Simulation summary

At the r²SCAN+rVV10 shifted to the HSE06 gap level, Er3DyNa4Se8 (R-3m) shows a refractive index perpendicular to the c axis at 589 nm of 2.58 and an index of refraction for c-polarized light (589 nm) of 2.40.
According to r²SCAN shifted to the HSE06 gap, Al2Ge2O7 (C2/c) has a refractive index nearly perpendicular to (100) at a wavelength of 589 nm of 1.69, a refractive index (589 nm, 8° from c) of 1.70 and a b-axis refractive index at 589 nm of 1.70.
According to r²SCAN+rVV10 shifted to the HSE06 gap, CrBeCs2S4 (Fddd) has a refractive index along the a axis at 589 nm of 2.40, a b-axis refractive index at 589 nm of 2.14 and an index of refraction for c-polarized light (589 nm) of 2.15.
At the r²SCAN+U shifted to the HSE06 gap level, MnKRbO4 (Pnma) shows a refractive index along the a axis at 589 nm of 2.05, a b-axis refractive index at 589 nm of 1.99 and an index of refraction for c-polarized light (589 nm) of 2.01.
According to r²SCAN+U shifted to the HSE06 gap, KCeS2O8 (P-1) has a 589 nm refractive index along an indicatrix axis inclined at 26° to b of 1.61, a RI at 589 nm (vibration direction 39° from a) of 1.64 and a refractive index (589 nm, 42° from c) of 1.64.
At the r²SCAN+rVV10 shifted to the HSE06 gap level, Na3Ba3SbAs2 (P-62m) shows a refractive index perpendicular to the c axis at 589 nm of 3.56 and an index of refraction for c-polarized light (589 nm) of 3.27.
According to r²SCAN+U+rVV10 shifted to the HSE06 gap, WCsH2Cl8 (P-1) has a RI at 589 nm (vibration direction 47° from a) of 2.10, a RI at 589 nm (vibration direction 51° from a) of 2.17 and a 589 nm refractive index along an indicatrix axis inclined at 43° to b of 2.25.
At the r²SCAN shifted to the HSE06 gap level, CdPbK2O4 (P2/m) shows a refractive index (589 nm, 32° from c) of 1.99, a b-axis refractive index at 589 nm of 2.11 and a RI at 589 nm (vibration direction 14° from a) of 2.16.
At the r²SCAN+rVV10 shifted to the HSE06 gap level, C16H24Br4N2Zn (P1) shows a RI at 589 nm (vibration direction 23° from a) of 1.64, a 589 nm refractive index along an indicatrix axis inclined at 18° to b of 1.84 and a refractive index (589 nm, 21° from c) of 1.86.
According to r²SCAN shifted to the HSE06 gap + spin-orbit coupling, Te2Se (R3m) has a refractive index perpendicular to the c axis at 589 nm of 5.45 and an index of refraction for c-polarized light (589 nm) of 6.83.
At the r²SCAN shifted to the HSE06 gap level, MgIrF6 (R-3) shows a refractive index perpendicular to the c axis at 589 nm of 1.75 and an index of refraction for c-polarized light (589 nm) of 2.03.
At the r²SCAN shifted to the HSE06 gap + spin-orbit coupling level, Li2U4W4O25 (C2/c) shows a refractive index (589 nm, 8° from c) of 2.06, a refractive index nearly perpendicular to (100) at a wavelength of 589 nm of 2.09 and a b-axis refractive index at 589 nm of 2.14.